Calculated properties

Compound, Space group, Functional, Remark, "Energy of mixing ΔE_mix (reference states: TiSiO₄ and SnSiO₄, both in space group P2) [meV atom⁻¹]"
ordered TiSn₀.₅Si₁.₅O₆, #1, HSEsol, doubtful: it includes the strain energy of another functional's geometry, -2.396